Computed values

Measurements on unstrained Ge3N4 (phase not stated) find a density of 5.25 g/cm³ (300 K). Measurements on unstrained Ge3N4 (β, P63/m) find a = 8.038, c = 3.074 Å.
Q: What does DFT-PBEsol give for beta-Ge3N4 [P6_3/m] (+2.4% strain applied along the [1-100] axis)?
A: The c-axis lattice parameter is 3.074 Å, the volumetric mass density is 5.210 g/cm^3, the avg. NN distance r_NN is 1.840 Å, the d_min(Ge–first shell) is 1.838 Å, the largest Ge–ligand distance in the first coordination shell is 1.864 Å and the mean transverse normal strain is -0.707 %.

Task: estimate the vdW-DF2 result for C49 Si2Zr ((001)-plane biaxial strain: +1%).
Answer: DOS near E_F (about ±0.2 eV) 0.300 states/eV per atom, strain-induced change in total energy 2.234 meV atom⁻¹ and mean in-plane stress (negative in compression) 1.921 GPa

Task: estimate the DFT-PBE result for Al2Co2CuIr [P-4m2].
Answer: calculated bandgap energy 0.00 eV

Q: What does DFT (LDA) give for Al8Te3Se3S2 [Pm]?
A: The calculated minimum vertical band gap is 0.781 eV.